First-principles data

RPBE run on Cu at the Σ19 (116) symmetric tilt grain boundary about [11̄0] in bcc Mo, one impurity atom per 0.61 nm² (remark: only its sign in r2SCAN was checked against measurements) finished: Rice-Wang change in the work of separation per solute atom (negative if embrittling) (solute left where the cleavage finds it) = -0.48 eV
PBEsol run on cobalt at the Σ5 (001) twist grain boundary in face-centered cubic copper, one impurity atom per 0.64 nm² (remark: only its sign in r2SCAN was checked against measurements) finished: Rice-Wang change in the work of separation per solute atom (negative if embrittling) (solute left where the cleavage finds it) = 0.31 eV
RPBE run on Zn solute atom at the [0001]-tilt Σ7 (213̄0) symmetric GB in hexagonal close-packed Ru, one impurity atom per 0.61 nm² (remark: only its sign in r2SCAN was checked against measurements; the host has moments that may be an artifact) finished: Rice-Wang change in the work of separation per solute atom (negative if embrittling) (solute at its most stable site on either fracture surface) = -0.97 eV